Calculated properties

Calculations on GeHf5N8 [Pm] with mBJ yield a hole effective mass m_h* harmonically averaged over directions of 2.463 m0. Calculations on Cs₂N₂SZn₃ [#191] with revPBE yield a hole effective mass m_h* harmonically averaged over directions of 1.165 m0. With DFT (PBE), we obtain for C₂SiZr [#156] a hole effective mass m_h* harmonically averaged over directions of 0.248 m0. Calculations on HfNiSi [F-43m] (+3% biaxial strain in the (001) plane, other dimensions held) with r2SCAN meta-GGA yield a hole effective mass m_h* harmonically averaged over directions of 0.528 m0. Calculations on BiCaMg₂P [#156] (+1.2% isotropic strain within the (112̄0) plane) with DFT (PBE) yield a hole effective mass m_h* harmonically averaged over directions of 0.207 m0. Calculations on ordered AlSe₀.₂₅S₀.₇₅ [#156] with DFT (PBEsol) yield a hole effective mass m_h* harmonically averaged over directions of 0.535 m0. With r2SCAN+rVV10, we obtain for MoSeTe [#187] a hole effective mass m_h* harmonically averaged over directions of 0.988 m0. Calculations on Tl3GeF7 [P4/mbm] (-1.6% biaxial strain in the (001) plane) with r2SCAN meta-GGA yield a hole effective mass m_h* harmonically averaged over directions of 1.115 m0, an E_strain of 1.774 meV atom⁻¹ and a half-trace of the in-plane stress tensor (compression negative) of -0.761 GPa. Calculations on ordered ZnGa₁.₅Al₀.₅O₄ [#166] with DFT (PBE) yield a hole effective mass m_h* harmonically averaged over directions of 2.033 m0. With r2SCAN meta-GGA, we obtain for BaGa₂O₆Zr [#123] a hole effective mass m_h* harmonically averaged over directions of 1.180 m0. Calculations on Mg₂O₆SiZr [#146] (lattice fixed to that of Mg₂TiSiO₆) with PBE+U (remark: doubtful) yield a hole effective mass m_h* harmonically averaged over directions of 2.492 m0. Calculations on C-type yttrium(III) oxide (-1.2% isotropic strain within the (001) plane) with r2SCAN meta-GGA (remark: doubtful) yield a hole effective mass m_h* harmonically averaged over directions of 3.958 m0.